Simulation summary

| Compound | Symmetry | Method | Remark | Result |
|---|---|---|---|---|
| orthorhombic La2In3Si | Pmm2 | DFT-r2SCAN | - | n(In 5p) per atom summed over filled states 2.2; normalized first moment of the occupied In 5p projected density of states about EF -2.59 eV; n(Si 3p) per atom summed over filled states 2.9; normalized first moment of the occupied Si 3p projected density of states about EF -2.85 eV |
| tetragonal GdAu2 | I4/mmm | DFT-r2SCAN | - | largest magnetic moment from the spin density integrated over an atomic sphere 7.09 μB |
| rhombohedral uranium monobismuthide | R-3m | r2SCAN+rVV10 | - | mean Bader effective charge QB of U 1.46 e; mean Bader effective charge QB of Bi -1.46 e |
| rhombohedral Sc4Rh2PdSn | R-3m | DFT-r2SCAN | - | density of states at the Fermi energy 0.49 per eV per atom |
| orthorhombic Dy2TiO5 | Pnma | DFT-r2SCAN | - | stiffness coefficient c11 218 GPa; stiffness coefficient c12 96.7 GPa; stiffness coefficient c13 105 GPa; stiffness coefficient c22 260 GPa; stiffness coefficient c23 125 GPa; stiffness coefficient c33 249 GPa |
| cubic Cu3CrSe4 | P-43m | DFT-r2SCAN | metallic, and in good metals electrons carry most of the heat | Pugh's ductility index (B/G) 2.02; vl 3.41 km/s; transverse elastic wave velocity vt 1.86 km/s; Debye sound velocity vD 2.08 km/s; Debye characteristic temperature 221 K; κL,min 0.51 W/m-K |
| triclinic C18H28Cl4N4O10S2Zn | P-1 | r2SCAN+rVV10 | - | cell volume per atom 10.0 Å^3/atom |
| monoclinic TiNbO4 | P2_1/c | r2SCAN+U | - | first-order pressure coefficient of the electronic gap -22.2 meV/GPa; computed dE_g/d ln V 4.73 eV; computed derivative of the smallest direct gap with respect to ln V 3.63 eV; d ln μ/d ln V of the magnetic moment μ 0.71; B 213 GPa |
| monoclinic BaAlBO4 | Cm | DFT-r2SCAN | elastically unstable | stiffness coefficient c11 186 GPa; stiffness coefficient c12 72.1 GPa; stiffness coefficient c13 47.1 GPa; stiffness coefficient c22 254 GPa; stiffness coefficient c23 68.6 GPa; stiffness coefficient c33 190 GPa |
| CuV4O11 | Cm | DFT-r2SCAN | - | fully spin-polarised energy range at the top of the valence band 0.26 eV; opposite-spin conduction band edge above the CBM 0.11 eV |
| monoclinic Cs2CuCrS4 | C2/c | r2SCAN+rVV10 | - | hole mass mh at 11 degrees from [101] 2.0 m_0; hole mass mh at 7 degrees from [10−1] 5.5 m_0; hole effective mass along b 14 m_0 |
| monoclinic La4Ni2N | C2/m | DFT-r2SCAN | - | Bader volume averaged over La sites 25.2 Å3; Bader volume averaged over Ni sites 24.0 Å3; Bader volume averaged over N sites 15.7 Å3 |